Calculated properties

| Crystal | Space group | Method | Calculated least direct gap [eV] |
|---|---|---|---|
| NaHg2UCl6 | Fm-3m, no. 225 | HSE06 | 1.38 |